transition-state theory on optB88-vdW//r²SCAN+rVV10 gives the reaction OH* + FC6H4NH2 → C6H5FN* + H2O on methylated a-SiO₂ representing SiOCH, with surface densities of 2.8 nm⁻² for Si-CH₃ and 1.4 nm⁻² for OH (in-plane cell area 1.45 nm², pressure of the gas 10 Pa) (remark: r2SCAN+rVV10 missed its lab check on sticking probabilities; one patch of a glass that a learned potential made; the slab may have a lower form; with estimated vibrations) an Arrhenius parameter E_a for the rate constant from the adsorbed state at 250 °C of 1.77 eV, a lg(k/s⁻¹) for the reaction starting from the adsorbed state, 250 °C of -5.1, a log10 of the backward rate constant (s⁻¹) at 250 °C of 2.4 and a log10 of the reactive sticking coefficient at 250 °C of -12.9.

transition-state theory on optB88-vdW//r²SCAN+rVV10 gives the reaction O-H* + SiMe2(NMe2)2 → O-SiMe2(NMe2)* + HNMe2 (SiMe2(NMe2)2 = bis(dimethylamino)dimethylsilane) on beta-Si₃N₄ (0001) with 6.0 OH and 6.0 NH groups per nm² (in-plane cell area 1.50 nm², pressure of the gas 10 Pa) (remark: r2SCAN+rVV10 missed its lab check on sticking probabilities; a lower path may exist; the slab has a lower form) an Arrhenius parameter E_a for the rate constant from the adsorbed state at 250 °C of 0.89 eV, a lg(k/s⁻¹) for the reaction starting from the adsorbed state, 250 °C of 2.9, a log10 of the backward rate constant (s⁻¹) at 250 °C of -6.7 and a log10 of the reactive sticking coefficient at 250 °C of -5.0.

transition-state theory on optB88-vdW//r²SCAN+rVV10 predicts that the reaction HfCp(OMe)3 → C8H13HfO3* + H* (by C-H scission; HfCp(OMe)3 = (cyclopentadienyl)trimethoxohafnium) at a full inhibitor layer of bis(dimethylamino)dimethylsilane (bound by SiMe2(NMe2)2 → SiC6H17N2* + ½ H2; 1.9 per nm²), less one molecule per cell, on bare Ru(0001) (1.57 nm² cell, gas at 10 Pa) (remark: not checked against measurements; with estimated vibrations) has an Arrhenius parameter E_a for the rate constant from the adsorbed state at 250 °C of 0.70 eV, a lg(k/s⁻¹) for the reaction starting from the adsorbed state, 250 °C of 6.3, a log10 of the backward rate constant (s⁻¹) at 250 °C of 7.6 and a log10 of the reactive sticking coefficient at 250 °C of -3.1.

transition-state theory on ωB97M-V//r²SCAN+rVV10 gives the reaction [C4H9O3P]H* + Ru(EtCp)2 → [C4H9O3P]Ru(EtCp)* + EtCpH (Ru(EtCp)2 = bis(ethylcyclopentadienyl)ruthenium) at a full inhibitor layer of butylphosphonic acid (bound by BuPO3H2 + OH* → PC4H10O3* + H2O; 5.4 per nm²) on a-Al₂O₃ (7.2 OH/nm²) (in-plane cell area 1.11 nm², pressure of the gas 10 Pa) (remark: not checked against measurements; an unconfirmed saddle; one patch of a glass that a learned potential made; the reference layer relaxed to a lower form; the slab has a lower form; with estimated vibrations) an Arrhenius parameter E_a for the rate constant from the adsorbed state at 250 °C of 3.79 eV, a lg(k/s⁻¹) for the reaction starting from the adsorbed state, 250 °C of -24.6, a log10 of the backward rate constant (s⁻¹) at 250 °C of 6.2 and a log10 of the reactive sticking coefficient at 250 °C of -35.7.